amorphous phase of InGaZnO4 (270 K/ps quench), O atom (bonded to 2 In and 2 Zn at 1.93 to 2.26 Å), quenched, defect-free, sample ID 8; r2SCAN (remark: such values missed their lab check; a learned potential made the glass); ¹⁷O QCC (C_Q): -1.53 MHz; asymmetry parameter η of the electric field gradient tensor: 0.78
amorphous 2:2:1 indium-gallium-zinc oxide, O atom (bonded to 3 In and 1 Ga; 3.76 Å from the defect) at interstitial H (charge -1; as a hydroxyl; nearest metals Ga at 2.6 Å, In at 2.6 Å, Ga at 2.6 Å, In at 2.7 Å and Ga at 3.1 Å); r2SCAN (remark: such values missed their lab check; a learned potential made the glass; it may ionize in a larger cell; metals trap two of the electrons, and in HSE06 such forms are almost never as stable as charge +1); ¹⁷O QCC (C_Q): 3.62 MHz; asymmetry parameter η of the electric field gradient tensor: 0.27